| Formula | Case | Method | Remark | Result |
|---|---|---|---|---|
| single La impurity in organosilicate low-k glass (SiCOH) with one methyl group for each three Si | q = +1 e, Fermi level in mid-gap, arithmetic mean over the global-minimum sites of the cells | r2SCAN | not checked against measurements; the glass is a bond-switching model | formation energy with μ_La = E(bulk La) -1.28 eV; E_sol vs. isolated La atom -5.21 eV |
| the reaction TaCp(CO)4(g) + 4 SiH2I2(g) → TaSi2(s) + 2 SiI4(g) + 5/2 C2H4(g) + 4 CO(g) + 3/2 H2(g) | - | RPBE//rev-vdW-DF2 | this method missed its lab check, putting depositions too far uphill | electronic reaction energy ΔEr 1.84 eV; thermodynamic driving force as ΔG of reaction at 200 °C, each gas at 1 bar -1.23 eV; thermodynamic driving force as ΔG of reaction at 300 °C, each gas at 1 bar -1.87 eV; thermodynamic driving force as ΔG of reaction at 400 °C, each gas at 1 bar -2.50 eV |
| the gas-phase reaction Si(CH3)2(N(CH3)2)2 + Si(OCH3)(OSiH3)3 → Si(CH3)2(N(CH3)2)(OSi(OSiH3)3) + N(CH3)3 | second reactant: a molecular model of a methoxy group; surface modeled: silica | transition-state theory with Eckart tunneling on ωB97M-V//ωB97X-D3(BJ) | not checked against measurements | log10 P_rxn (per collision, T = 100 °C, high-pressure limit) -45.7; log10 P_rxn (per collision, T = 200 °C, high-pressure limit) -37.9; log10 P_rxn (per collision, T = 300 °C, high-pressure limit) -32.7; log10 P_rxn (per collision, T = 400 °C, high-pressure limit) -29.1 |
| O-covered Cu(110) at a coverage of 8.4 O atoms/nm², starting from the clean surface | removal of one surface atom as Cu(g), surface unit cell of 0.72 nm² | r2SCAN+rVV10 | not checked against measurements; a rebuilt layer, which a real surface needn't reach; an upper bound | energy required for removal at the least strongly held site found, any ligands being taken from the surface 4.11 eV |